Relaxed structures from a DFT study of one Ca atom on free-standing monolayer 1H-MoSe2 with two neighbouring empty Se columns

They can include metastable forms and reference structures, such as a clean host or a free molecule. Learned potentials proposed many of the starting structures, and made any amorphous part.

A slab (CaMo27Se50), relaxed in r2SCAN+rVV10:
78
Lattice="14.8664 8.5831 0 -14.8664 8.5831 0 0 0 17" pbc="T T F"
Se 0.735 0.531 6.527
Se -2.391 4.34 6.547
Se 4.186 4.405 6.457
Se 5.868 7.235 6.547
Se -9 10.017 6.467
Se -5.706 10.03 6.546
Se -4.029 12.896 6.547
Se -0.707 12.915 6.531
Se -2.267 15.767 6.514
Se 0.829 4.051 6.635
Se -5.747 4.335 6.578
Se -0.764 7.126 6.588
Se 2.516 7.117 6.592
Se -7.479 7.198 6.601
Se -4.097 7.178 6.57
Se 9.22 7.223 6.56
Se -10.987 7.301 6.597
Se -2.396 10.015 6.562
Se 0.893 10.008 6.572
Se 4.173 10.053 6.565
Se 7.513 10.092 6.564
Se 10.958 10.078 6.582
Se -7.356 12.916 6.564
Se 2.465 12.959 6.568
Se 5.744 12.955 6.596
Mo 4.462 2.608 8.134
Mo -2.244 2.552 8.242
Mo 2.55 5.164 8.218
Mo -7.432 5.278 8.23
Mo -4.103 5.289 8.235
Mo 5.838 5.33 8.193
Mo -5.755 8.145 8.221
Mo -2.425 8.112 8.232
Mo 0.872 8.104 8.232
Mo 4.19 8.136 8.217
Mo 10.928 8.146 8.201
Mo -9.187 8.196 8.215
Mo 7.535 8.176 8.203
Mo -7.358 10.966 8.199
Mo -4.051 10.984 8.207
Mo -0.746 10.982 8.219
Mo 2.518 10.998 8.229
Mo 5.815 11.016 8.226
Mo 9.185 11.013 8.222
Mo -2.346 13.843 8.199
Mo -5.673 13.875 8.194
Mo 0.839 13.927 8.223
Mo 4.055 13.934 8.248
Mo -0.488 16.261 8.213
Mo 0.078 2.263 8.276
Mo -0.763 5.228 8.26
Mo -12.834 7.756 8.26
Se 7.519 4.34 9.825
Se -7.478 7.208 9.845
Se 9.219 7.214 9.835
Se -4.035 12.904 9.849
Se 0.86 4.07 9.914
Se -5.753 4.326 9.879
Se -2.417 4.335 9.944
Se 4.219 4.389 9.919
Se 2.53 7.117 9.854
Se -4.107 7.188 9.889
Se -0.768 7.155 9.897
Se 5.882 7.225 9.858
Se -10.955 7.315 9.921
Se -9.017 10.043 9.915
Se -5.709 10.047 9.87
Se -2.407 10.033 9.875
Se 0.886 10.014 9.882
Se 4.176 10.041 9.883
Se 7.518 10.072 9.868
Se 10.943 10.052 9.863
Se -0.728 12.922 9.894
Se 5.758 12.941 9.874
Se 2.447 12.95 9.899
Se -2.303 15.748 9.88
Se 0.567 0.435 10.051
Ca 2.935 1.838 10.543

A slab (CaMo27Se50), relaxed in r2SCAN+rVV10:
78
Lattice="14.8664 8.5831 0 -14.8664 8.5831 0 0 0 17" pbc="T T F"
Se 0.829 0.556 6.24
Se 4.159 4.335 6.236
Se -2.416 4.353 6.249
Se 0.8 4.105 6.307
Se -5.746 4.332 6.311
Se 7.481 4.325 6.324
Se 2.51 7.11 6.321
Se -10.908 7.24 6.274
Se -7.482 7.214 6.346
Se -4.113 7.2 6.305
Se -0.785 7.17 6.299
Se 5.855 7.195 6.306
Se 9.211 7.22 6.335
Se -9.066 10.029 6.255
Se 0.878 10.023 6.306
Se 4.177 10.024 6.303
Se -5.738 10.05 6.312
Se -2.415 10.056 6.31
Se 7.515 10.06 6.309
Se 10.942 10.079 6.321
Se -4.053 12.922 6.312
Se 2.519 12.913 6.265
Se 5.8 12.917 6.309
Se -0.726 12.96 6.297
Se -2.302 15.794 6.259
Mo 0.106 2.338 7.944
Mo 4.335 2.529 7.947
Mo -2.239 2.572 7.949
Mo -12.741 7.652 7.912
Mo 0.969 13.941 7.924
Mo -0.491 16.348 7.9
Mo 2.528 5.155 7.951
Mo -7.42 5.276 7.965
Mo -4.104 5.298 7.96
Mo -0.79 5.259 7.956
Mo 5.802 5.289 7.957
Mo -2.439 8.136 7.962
Mo 0.861 8.11 7.958
Mo 4.179 8.115 7.959
Mo -9.197 8.196 7.967
Mo -5.764 8.153 7.969
Mo 7.517 8.155 7.965
Mo 10.927 8.168 7.965
Mo -7.41 10.966 7.964
Mo -4.072 11.011 7.966
Mo -0.748 11.002 7.962
Mo 2.523 10.981 7.959
Mo 5.825 10.997 7.962
Mo 9.18 11.011 7.963
Mo -5.703 13.87 7.965
Mo -2.386 13.9 7.959
Mo 4.126 13.885 7.958
Se 0.837 0.543 9.639
Se 0.805 4.104 9.593
Se -5.742 4.332 9.613
Se 7.474 4.328 9.6
Se 2.51 7.102 9.588
Se -10.963 7.228 9.641
Se -7.483 7.211 9.59
Se -4.108 7.194 9.622
Se -0.783 7.164 9.616
Se 5.85 7.19 9.614
Se 9.211 7.219 9.596
Se -2.416 10.049 9.616
Se 0.881 10.011 9.612
Se 4.178 10.019 9.616
Se -5.741 10.053 9.622
Se 7.515 10.061 9.616
Se 10.951 10.086 9.597
Se -4.053 12.925 9.615
Se 2.519 12.92 9.635
Se 5.799 12.917 9.612
Se -0.718 12.964 9.611
Se -2.246 15.811 9.642
Se -2.409 4.346 9.658
Se 4.152 4.329 9.665
Se -9.081 10.04 9.666
Ca 0.895 15.148 10.764

A slab (CaMo27Se50), relaxed in r2SCAN+rVV10:
78
Lattice="14.8664 8.5831 0 -14.8664 8.5831 0 0 0 17" pbc="T T F"
Se 0.833 0.509 6.306
Se 0.792 4.1 6.349
Se -5.755 4.327 6.343
Se -2.419 4.346 6.297
Se 4.152 4.323 6.285
Se -10.923 7.213 6.297
Se -4.11 7.185 6.35
Se 5.849 7.184 6.346
Se -9.064 10.022 6.274
Se -5.731 10.045 6.348
Se 4.157 10.014 6.339
Se 7.501 10.046 6.338
Se 2.484 12.921 6.314
Se 5.781 12.901 6.332
Se 2.501 7.093 6.374
Se -7.48 7.2 6.36
Se -0.788 7.158 6.359
Se 9.224 7.199 6.384
Se -2.418 10.047 6.362
Se 0.865 10.018 6.359
Se 10.918 10.054 6.366
Se -7.379 12.902 6.364
Se -4.021 12.921 6.38
Se -0.712 12.967 6.382
Se -2.247 15.806 6.376
Mo 0.123 2.313 7.969
Mo 4.335 2.505 7.98
Mo -2.281 2.555 7.987
Mo 2.516 5.133 8.003
Mo -0.8 5.241 8.017
Mo -7.437 5.267 7.988
Mo -4.11 5.279 8.007
Mo 5.799 5.277 7.997
Mo -12.712 7.633 7.98
Mo -5.771 8.138 7.999
Mo -2.445 8.125 8.014
Mo 0.859 8.102 8.011
Mo 4.174 8.106 8
Mo 7.517 8.143 8.001
Mo -9.188 8.186 7.98
Mo 10.918 8.152 8.027
Mo -7.411 10.955 7.994
Mo -4.072 10.996 8.018
Mo -0.76 10.994 8.022
Mo 2.516 10.98 8.002
Mo 5.811 10.984 7.99
Mo 9.144 11.014 7.996
Mo -5.698 13.854 8.016
Mo -2.365 13.899 8.047
Mo 4.117 13.869 7.987
Mo 0.973 13.955 8.01
Mo -0.47 16.395 8.065
Se 0.788 4.075 9.646
Se -5.779 4.337 9.646
Se 2.51 7.091 9.635
Se -7.495 7.2 9.613
Se 9.193 7.196 9.647
Se 7.484 10.053 9.648
Se 10.855 10.084 9.643
Se -7.395 12.891 9.639
Se 5.78 12.905 9.64
Se 1.016 0.587 9.694
Se -2.422 4.335 9.717
Se 4.156 4.304 9.701
Se -10.907 7.22 9.656
Se -4.124 7.186 9.663
Se -0.784 7.161 9.669
Se 5.846 7.18 9.652
Se -9.079 10.015 9.693
Se -5.753 10.035 9.658
Se -2.422 10.04 9.676
Se 0.882 10.014 9.664
Se 4.166 10.018 9.654
Se -4.05 12.903 9.674
Se 2.503 12.923 9.681
Se -0.688 12.953 9.673
Se -2.284 15.804 9.768
Ca -1.426 1.341 10.726

A slab (CaMo27Se50), relaxed in r2SCAN+rVV10:
78
Lattice="14.8664 8.5831 0 -14.8664 8.5831 0 0 0 17" pbc="T T F"
Se -5.758 4.319 6.344
Se -2.422 4.346 6.299
Se -7.389 7.186 6.332
Se -10.796 7.358 6.313
Se -14.001 9.057 6.325
Se -9.016 10.028 6.287
Se 7.477 10.054 6.347
Se -0.816 12.909 6.347
Se 0.766 4.104 6.357
Se 4.099 4.152 6.367
Se 7.483 4.341 6.361
Se 2.507 7.072 6.38
Se -4.088 7.179 6.354
Se -0.776 7.159 6.37
Se 5.826 7.156 6.357
Se 9.223 7.215 6.388
Se -2.429 10.031 6.366
Se 0.874 10.029 6.367
Se 4.13 10.045 6.355
Se -5.72 10.054 6.353
Se 10.931 10.05 6.373
Se -4.063 12.918 6.382
Se 5.739 12.955 6.354
Se 2.392 13.057 6.374
Se -2.196 15.784 6.404
Mo 0.151 2.291 7.996
Mo -2.263 2.564 7.991
Mo 2.458 5.107 8.012
Mo -0.812 5.235 8.027
Mo 5.797 5.23 8.006
Mo -7.424 5.288 7.99
Mo -4.116 5.272 8.01
Mo 9.149 5.289 8.024
Mo -5.741 8.138 8.006
Mo -2.437 8.12 8.023
Mo 0.877 8.1 8.019
Mo 4.161 8.103 8.006
Mo 7.499 8.143 8.006
Mo -9.033 8.162 7.986
Mo 10.926 8.157 8.029
Mo -12.028 8.786 7.975
Mo -10.657 10.725 7.987
Mo -7.366 11.013 8.006
Mo -4.075 10.992 8.029
Mo -0.778 10.958 8.031
Mo 2.486 11.041 8.01
Mo 5.79 11.015 7.992
Mo 9.14 11.012 7.997
Mo 0.63 13.982 8.035
Mo 4.072 13.979 7.988
Mo -2.413 13.852 8.058
Mo -0.315 16.138 8.058
Se 4.107 4.136 9.636
Se -5.784 4.326 9.649
Se 2.519 7.073 9.643
Se -10.795 7.349 9.637
Se 4.143 10.05 9.647
Se 7.461 10.064 9.643
Se 10.863 10.082 9.638
Se 5.738 12.958 9.621
Se 2.422 13.056 9.646
Se 0.773 4.091 9.669
Se -2.43 4.332 9.725
Se 7.467 4.333 9.662
Se -7.407 7.181 9.653
Se -4.104 7.175 9.672
Se -0.772 7.162 9.676
Se 5.824 7.157 9.652
Se 9.195 7.218 9.652
Se -13.847 9.094 9.733
Se -9.031 10.014 9.698
Se -5.741 10.041 9.673
Se -2.432 10.021 9.691
Se 0.893 10.025 9.671
Se -4.093 12.901 9.694
Se -0.793 12.889 9.735
Se -2.221 15.79 9.745
Ca -1.427 1.292 10.713

A slab (CaMo27Se50), relaxed in r2SCAN+rVV10:
78
Lattice="14.8664 8.5831 0 -14.8664 8.5831 0 0 0 17" pbc="T T F"
Se -2.412 4.496 6.441
Se 0.802 4.065 6.588
Se -5.805 4.268 6.644
Se -4.13 7.197 6.641
Se -0.76 7.25 6.629
Se 4.105 4.202 6.703
Se 7.48 4.358 6.737
Se 2.502 7.08 6.733
Se -7.448 7.207 6.671
Se 5.822 7.179 6.718
Se -10.891 7.363 6.675
Se -9.097 10.085 6.676
Se -5.756 10.075 6.701
Se -2.457 10.06 6.725
Se 0.85 10.06 6.729
Se 4.105 10.063 6.705
Se 7.484 10.052 6.741
Se 5.702 12.962 6.7
Se 0.637 0.41 6.76
Se 9.232 7.247 6.827
Se -4.075 12.941 6.786
Se -0.853 12.941 6.762
Se 2.346 13.062 6.761
Se -2.252 15.816 6.94
Se 11.202 10.142 7.086
Mo -1.152 2.549 7.467
Mo -4.168 5.237 8.234
Mo -0.732 5.305 8.2
Mo -7.442 5.286 8.317
Mo -5.767 8.143 8.324
Mo -2.448 8.098 8.323
Mo -9.116 8.188 8.322
Mo 5.755 11.028 8.346
Mo 4.047 13.991 8.347
Mo 2.46 5.104 8.373
Mo 5.777 5.254 8.366
Mo 9.124 5.284 8.425
Mo 0.85 8.11 8.355
Mo 4.149 8.125 8.356
Mo 7.464 8.141 8.402
Mo -12.189 8.753 8.363
Mo -10.758 10.877 8.36
Mo -7.411 11.008 8.364
Mo -4.115 10.989 8.398
Mo -0.804 10.964 8.407
Mo 2.465 11.043 8.378
Mo 9.145 11.029 8.396
Mo 1.146 2.311 8.519
Mo -2.444 13.836 8.504
Mo 0.607 13.961 8.47
Mo 10.844 8.156 8.565
Mo -0.329 16.101 8.577
Se -2.358 3.86 9.402
Se -4.103 7.097 9.943
Se 4.116 4.188 10.026
Se 7.428 4.319 10.032
Se -5.76 4.354 9.983
Se -0.813 7.096 9.974
Se 2.504 7.088 9.981
Se -7.444 7.197 9.962
Se 5.779 7.169 10.026
Se -10.828 7.349 9.99
Se -9.106 10.039 10.027
Se -5.78 10.011 10.024
Se -2.466 9.972 10.028
Se 0.866 10.008 10.034
Se 4.125 10.06 10.01
Se 7.411 10.094 10.011
Se 2.426 13.041 10.036
Se 5.732 12.974 9.967
Se 0.798 4.217 10.093
Se 9.081 7.168 10.096
Se -4.139 12.864 10.104
Se -0.82 12.85 10.162
Se -2.299 15.761 10.228
Se -13.783 8.963 10.307
Se 10.581 9.979 10.294
Ca -1.5 1.468 10.559

A slab (CaMo27Se50), relaxed in r2SCAN+rVV10:
78
Lattice="14.8664 8.5831 0 -14.8664 8.5831 0 0 0 17" pbc="T T F"
Se -2.438 4.365 6.466
Se -7.418 7.229 6.547
Se -4.097 7.211 6.546
Se -10.786 7.321 6.515
Se -13.957 8.956 6.528
Se 7.403 10.049 6.548
Se 10.696 10.008 6.457
Se -9.095 10.097 6.533
Se -0.828 12.926 6.547
Se 0.906 4.002 6.598
Se 4.147 4.241 6.569
Se -5.771 4.339 6.564
Se 7.488 4.354 6.573
Se -0.758 7.092 6.601
Se 2.511 7.082 6.597
Se 5.811 7.172 6.566
Se 9.182 7.205 6.593
Se -2.433 10.031 6.57
Se 0.855 10.024 6.579
Se 4.106 10.045 6.565
Se -5.739 10.085 6.562
Se -4.054 12.943 6.589
Se 2.396 13.035 6.582
Se 5.738 12.957 6.561
Se -2.186 15.861 6.636
Mo -2.752 2.561 8.133
Mo -0.769 5.114 8.215
Mo 2.508 5.13 8.249
Mo -7.443 5.316 8.195
Mo -4.081 5.312 8.199
Mo 5.819 5.267 8.23
Mo 9.148 5.288 8.233
Mo -2.441 8.112 8.221
Mo 0.881 8.092 8.23
Mo 4.155 8.113 8.227
Mo 7.461 8.145 8.218
Mo -9.079 8.213 8.2
Mo -5.75 8.167 8.207
Mo 10.856 8.212 8.218
Mo -12.102 8.616 8.214
Mo -10.744 10.931 8.224
Mo -7.402 11.03 8.22
Mo -4.077 11.011 8.233
Mo -0.794 10.97 8.235
Mo 2.472 11.033 8.222
Mo 5.755 11.022 8.204
Mo 9.069 10.974 8.193
Mo 0.648 13.948 8.243
Mo 4.085 13.975 8.202
Mo 1.437 2.175 8.261
Mo -2.41 13.894 8.261
Mo -0.261 16.103 8.277
Se -5.781 4.342 9.825
Se -0.768 7.087 9.845
Se -7.421 7.22 9.849
Se 5.746 12.961 9.836
Se 0.878 4.024 9.921
Se 4.163 4.229 9.9
Se -2.452 4.337 9.914
Se 7.487 4.345 9.882
Se 2.516 7.101 9.875
Se -4.11 7.2 9.87
Se 5.819 7.181 9.884
Se 9.175 7.217 9.855
Se -10.75 7.299 9.88
Se -2.436 10.017 9.89
Se 0.866 10.023 9.879
Se 10.694 10.044 9.92
Se -9.091 10.076 9.895
Se -5.75 10.066 9.876
Se 4.121 10.059 9.869
Se 7.406 10.066 9.859
Se -4.076 12.925 9.897
Se -0.81 12.907 9.945
Se 2.426 13.036 9.863
Se -2.218 15.879 9.914
Se -13.79 8.857 10.052
Ca -1.318 1.629 10.543

A slab (CaMo27Se50), relaxed in r2SCAN+rVV10:
78
Lattice="14.8664 8.5831 0 -14.8664 8.5831 0 0 0 17" pbc="T T F"
Se -10.705 7.243 6.746
Se -4.049 7.338 6.724
Se -13.876 8.961 6.743
Se 7.286 9.935 6.723
Se 4.131 4.233 6.774
Se 7.464 4.31 6.806
Se -2.332 4.376 6.828
Se 2.497 7.092 6.83
Se 5.756 7.109 6.803
Se -7.348 7.16 6.795
Se -0.743 7.178 6.833
Se 9.116 7.15 6.841
Se 10.667 9.913 6.8
Se -9.116 10.04 6.799
Se 4.084 10.032 6.806
Se -5.744 10.09 6.804
Se -2.409 10.106 6.804
Se 0.863 10.062 6.808
Se 5.814 12.918 6.817
Se -4.051 12.954 6.826
Se -0.794 12.972 6.774
Se 2.434 13.038 6.808
Se 0.915 4.026 6.855
Se -5.603 4.229 6.892
Se -2.193 15.879 6.885
Mo -7.349 5.256 8.448
Mo -9.026 8.115 8.442
Mo -12.072 8.474 8.449
Mo 4.134 13.93 8.443
Mo 1.561 2.179 8.493
Mo 4.06 2.4 8.459
Mo -3.685 3.08 8.496
Mo 2.523 5.149 8.487
Mo 5.789 5.216 8.468
Mo -0.666 5.274 8.498
Mo -3.96 5.6 8.465
Mo 0.887 8.143 8.473
Mo 4.128 8.093 8.468
Mo 7.376 8.08 8.471
Mo 10.792 8.076 8.501
Mo -5.713 8.172 8.451
Mo -2.417 8.206 8.47
Mo 8.835 10.718 8.466
Mo -7.416 11.002 8.456
Mo -4.071 11.035 8.469
Mo -0.769 11.032 8.468
Mo 5.747 10.971 8.451
Mo 2.473 11.051 8.456
Mo -5.749 13.835 8.474
Mo -2.385 13.907 8.489
Mo 0.703 13.983 8.465
Mo -0.205 16.136 8.488
Se -5.604 4.232 10.027
Ca -1.371 1.7 10.11
Se 2.502 7.109 10.122
Se 5.753 7.108 10.134
Se 9.085 7.134 10.123
Se -10.684 7.229 10.133
Se -7.355 7.162 10.097
Se -0.742 7.214 10.129
Se -9.115 10.026 10.102
Se 4.086 10.047 10.108
Se -5.756 10.08 10.111
Se -2.41 10.107 10.134
Se 0.874 10.071 10.121
Se -7.408 12.879 10.124
Se -4.064 12.939 10.13
Se 5.81 12.921 10.076
Se 2.451 13.041 10.101
Se -2.191 15.882 10.138
Se 0.912 4.024 10.157
Se 4.149 4.217 10.169
Se -2.36 4.458 10.192
Se -4.068 7.357 10.193
Se 7.257 9.941 10.194
Se 10.575 9.905 10.233
Se -0.771 12.962 10.174
Se -13.754 8.878 10.278

A slab (CaMo27Se50), relaxed in r2SCAN+rVV10:
78
Lattice="14.8664 8.5831 0 -14.8664 8.5831 0 0 0 17" pbc="T T F"
Se -4.079 7.403 6.75
Se 0.908 4.041 6.85
Se 4.134 4.236 6.802
Se 7.452 4.302 6.841
Se -2.398 4.479 6.805
Se 2.504 7.105 6.849
Se 5.767 7.114 6.839
Se 9.096 7.124 6.828
Se -10.721 7.235 6.808
Se -7.369 7.174 6.85
Se -13.874 8.947 6.76
Se 7.313 9.937 6.76
Se 10.736 9.912 6.843
Se -9.128 10.033 6.846
Se 0.878 10.046 6.843
Se 4.112 10.03 6.847
Se -5.765 10.103 6.843
Se -2.412 10.114 6.83
Se -4.064 12.938 6.846
Se -0.778 12.925 6.788
Se 2.468 13 6.841
Se -5.616 4.251 6.921
Se -0.756 7.189 6.867
Se 5.816 12.917 6.874
Se -2.169 15.831 6.886
Ca -1.447 1.427 8.499
Mo 1.576 2.219 8.5
Mo 4.062 2.41 8.5
Mo -3.734 3.206 8.499
Mo -0.702 5.244 8.5
Mo 2.514 5.164 8.5
Mo 5.787 5.221 8.5
Mo -7.355 5.269 8.5
Mo -3.99 5.689 8.5
Mo 10.761 7.986 8.5
Mo -9.047 8.117 8.5
Mo 0.892 8.132 8.5
Mo 4.138 8.092 8.5
Mo 7.407 8.077 8.5
Mo -5.733 8.199 8.5
Mo -2.433 8.231 8.5
Mo -12.083 8.487 8.5
Mo 8.859 10.721 8.5
Mo -7.43 11.005 8.5
Mo -4.077 11.036 8.5
Mo -0.763 11.011 8.5
Mo 2.493 11.026 8.5
Mo 5.774 10.962 8.5
Mo -5.756 13.834 8.5
Mo -2.376 13.862 8.5
Mo 0.734 13.889 8.5
Mo 4.128 13.919 8.5
Mo -0.146 16.012 8.5
Se -5.616 4.251 10.078
Se -0.756 7.189 10.133
Se 5.816 12.917 10.126
Se -2.169 15.831 10.114
Se 0.908 4.041 10.15
Se 4.134 4.237 10.198
Se 7.452 4.302 10.159
Se -2.399 4.478 10.194
Se 2.504 7.105 10.151
Se 5.768 7.114 10.161
Se 9.096 7.124 10.171
Se -10.721 7.235 10.192
Se -7.369 7.174 10.15
Se -13.874 8.947 10.24
Se 7.313 9.937 10.24
Se 10.737 9.912 10.156
Se -9.128 10.033 10.155
Se 0.878 10.046 10.157
Se 4.112 10.03 10.153
Se -5.765 10.103 10.157
Se -2.411 10.114 10.17
Se -4.064 12.938 10.154
Se -0.778 12.925 10.212
Se 2.468 13 10.159
Se -4.079 7.402 10.25

A slab (CaMo27Se50), relaxed in r2SCAN+rVV10:
78
Lattice="14.8664 8.5831 0 -14.8664 8.5831 0 0 0 17" pbc="T T F"
Se 0.992 0.636 6.388
Se -2.193 15.774 6.42
Se 0.748 4.2 6.486
Se -5.77 4.305 6.53
Se 7.458 4.311 6.546
Se -2.449 4.358 6.468
Se 2.494 7.091 6.543
Se 5.832 7.142 6.539
Se -10.91 7.189 6.506
Se -4.152 7.201 6.519
Se -0.823 7.205 6.508
Se 9.235 7.203 6.531
Se 0.858 10.011 6.516
Se 4.16 10.001 6.521
Se 7.518 10.023 6.525
Se -5.797 10.056 6.542
Se -2.46 10.062 6.52
Se 10.956 10.072 6.504
Se -4.04 12.927 6.535
Se -0.723 12.934 6.507
Se 2.453 12.928 6.501
Se 5.775 12.882 6.527
Se 4.082 4.194 6.582
Se -7.506 7.193 6.552
Se -9.211 10.029 6.587
Mo -0.314 16.335 7.975
Mo 0.245 2.393 8.106
Mo -2.238 2.538 8.14
Mo 10.988 8.154 8.132
Mo 2.447 5.16 8.197
Mo 5.782 5.231 8.193
Mo -7.447 5.255 8.182
Mo -4.131 5.292 8.17
Mo -0.835 5.3 8.162
Mo -12.662 7.775 8.167
Mo -9.204 8.131 8.206
Mo -5.809 8.143 8.186
Mo 0.84 8.107 8.175
Mo 4.157 8.088 8.182
Mo 7.527 8.117 8.175
Mo -2.478 8.152 8.174
Mo -7.466 10.982 8.196
Mo -4.102 11.015 8.186
Mo -0.779 10.99 8.175
Mo 2.498 10.973 8.17
Mo 5.821 10.96 8.174
Mo 9.189 10.978 8.174
Mo 4.089 13.844 8.173
Mo -5.702 13.867 8.176
Mo -2.33 13.894 8.169
Mo 0.863 13.956 8.158
Mo 4.016 2.337 8.278
Se 2.054 1.243 9.678
Se 0.712 4.192 9.832
Se -5.765 4.304 9.821
Se -2.445 4.343 9.839
Se 7.472 4.324 9.832
Se 2.484 7.108 9.825
Se -7.491 7.176 9.828
Se -4.143 7.194 9.833
Se -0.824 7.195 9.831
Se 5.84 7.157 9.828
Se 9.268 7.219 9.789
Se 0.862 10.014 9.828
Se 4.158 10.01 9.827
Se 7.517 10.023 9.822
Se 10.995 10.046 9.803
Se -5.785 10.053 9.838
Se -2.451 10.058 9.837
Se -4.034 12.946 9.824
Se -0.711 12.941 9.835
Se 2.447 12.921 9.833
Se 5.769 12.875 9.824
Se -2.067 15.877 9.782
Se 4.099 4.256 9.867
Se -10.899 7.137 9.868
Se -9.16 10.024 9.87
Ca -0.816 1.15 10.612

A slab (CaMo27Se50), relaxed in r2SCAN+rVV10:
78
Lattice="14.8664 8.5831 0 -14.8664 8.5831 0 0 0 17" pbc="T T F"
Se 0.689 0.468 6.747
Se 5.81 7.358 6.73
Se -5.583 9.919 6.724
Se -2.381 15.747 6.748
Se -5.729 4.309 6.814
Se -2.38 4.291 6.774
Se 4.069 4.404 6.834
Se -4.035 7.116 6.806
Se -0.757 7.126 6.832
Se 2.49 7.209 6.826
Se 9.137 7.172 6.821
Se -8.961 9.922 6.804
Se -2.373 10.02 6.806
Se 10.929 10.047 6.814
Se 0.873 10.063 6.81
Se 4.146 10.122 6.811
Se 7.501 10.104 6.811
Se -4.12 12.874 6.797
Se -0.742 12.974 6.798
Se 2.476 12.987 6.78
Se 5.756 12.965 6.834
Se 0.825 4.063 6.884
Se -7.412 7.15 6.851
Se -10.969 7.305 6.855
Se -7.536 12.814 6.894
Mo 10.853 8.127 8.446
Mo -2.456 13.855 8.443
Mo 0.068 2.213 8.491
Mo -2.251 2.496 8.47
Mo -7.401 5.249 8.477
Mo -4.069 5.236 8.474
Mo -0.783 5.205 8.495
Mo 2.418 5.331 8.505
Mo 5.712 5.618 8.469
Mo -12.896 7.66 8.492
Mo -9.11 8.081 8.499
Mo -5.663 8.077 8.475
Mo -2.403 8.098 8.474
Mo 0.86 8.159 8.479
Mo 4.162 8.222 8.475
Mo 7.478 8.19 8.455
Mo -7.123 10.709 8.47
Mo -4.045 10.952 8.455
Mo -0.756 11.021 8.459
Mo 5.807 11.046 8.472
Mo 9.187 11 8.461
Mo 2.495 11.055 8.471
Mo -9.456 11.684 8.499
Mo -5.776 13.819 8.451
Mo 4.072 13.932 8.49
Mo 0.916 13.967 8.459
Mo -0.628 16.31 8.451
Se -7.529 12.818 10.031
Ca 3.041 1.8 10.123
Se 0.828 4.052 10.144
Se -5.726 4.295 10.126
Se -7.387 7.137 10.117
Se -4.034 7.116 10.142
Se -0.763 7.145 10.134
Se 2.491 7.248 10.149
Se 9.143 7.172 10.078
Se -2.375 10.037 10.116
Se 10.923 10.028 10.104
Se 0.862 10.076 10.128
Se 4.146 10.125 10.134
Se 7.512 10.094 10.111
Se -4.113 12.881 10.099
Se -0.755 12.982 10.105
Se 5.767 12.952 10.127
Se -2.402 15.733 10.134
Se -2.401 4.276 10.185
Se 4.109 4.497 10.197
Se -10.971 7.315 10.16
Se 5.83 7.378 10.194
Se -8.883 9.912 10.23
Se -5.556 9.926 10.203
Se 2.451 12.982 10.167
Se 0.554 0.406 10.276
